Calculated properties

CaPdAuP2 [I-4m2]
functional: DFT (r2SCAN)
formation energy per atom: -0.7 eV atom⁻¹

monoclinic HfO5SiZn [C2/c, monoclinic]
functional: DFT-LDA
formation energy per atom: -3.0 eV atom⁻¹

NbTi3C2 [Pm]
functional: DFT (PBEsol)
formation energy per atom: -0.7 eV atom⁻¹

tetragonal Ca2O6ScTa [I4/m, tetragonal]
functional: BEEF-vdW
formation energy per atom: -3.2 eV atom⁻¹